DFT results

Li2V(PO4)F2 (Pnma), element: Li; DFT-HSE06; mean binding energy Eb of the Li atoms: 4.44 eV; average voltage for complete lithium deintercalation: 4.44 V; volume expansion on Li insertion, relative to the empty host: -8.3 %; energy above competing phases after complete Li removal: 121 meV atom⁻¹; calculated energy gap Eg of the framework with all Li atoms removed: 3.10 eV; gravimetric energy density as a cathode for Li-ion batteries: 1204 Wh/kg
Li3Mn9O16 (C2), element: Li; r2SCAN+U; mean binding energy Eb of the Li atoms: 4.05 eV; average voltage for complete lithium deintercalation: 4.05 V; volume expansion on Li insertion, relative to the empty host: 11.2 %; energy above competing phases after complete Li removal: 102 meV atom⁻¹
Li2CoP4O12 (Pnma), element: Li; DFT-HSE06; mean binding energy Eb of the Li atoms: 5.44 eV; average voltage for complete lithium deintercalation: 5.44 V; volume expansion on Li insertion, relative to the empty host: 1.9 %; energy above competing phases after complete Li removal: 104 meV atom⁻¹; calculated energy gap Eg of the framework with all Li atoms removed: 2.60 eV
Li9Fe6V(PO4)8 (Pm), element: Li; DFT-HSE06; mean binding energy Eb of the Li atoms: 3.79 eV; average voltage for complete lithium deintercalation: 3.79 V; volume expansion on Li insertion, relative to the empty host: 4.0 %; energy above competing phases after complete Li removal: 106 meV atom⁻¹; calculated energy gap Eg of the framework with all Li atoms removed: 0.73 eV